Crystal	Space group	Functional	Result
SnCa₂SrSe₄	P2/m, #10	r2SCAN+rVV10 shifted to the HSE06 gap	refractive index at 589 nm (at 11° from a) 2.83; refractive index at 589 nm (along b) 2.88; refractive index at 589 nm (at 30° from c) 2.90
Zn₇AuCu₅	Imm2, #44	r2SCAN meta-GGA	width of hyperbolic range 0.00 eV; mean interband ε2 from 800 to 2500 nm 47
BPN₃H₉	P2₁/c, #14	r2SCAN+rVV10 shifted to the HSE06 gap	refractive index at long wavelengths 1.62; electronic permittivity 2.62; refractive index at 589 nm 1.64; birefringence at long wavelengths 0.050; birefringence at 589 nm 0.053; Abbe number 51
RhAgCs₂Br₆	Fm3̄m, #225	r2SCAN+rVV10	nearest neighbours (Rh–Br) 2.52 Å; nearest neighbours (Ag–Br) 2.78 Å; nearest neighbours (Cs–Br) 3.75 Å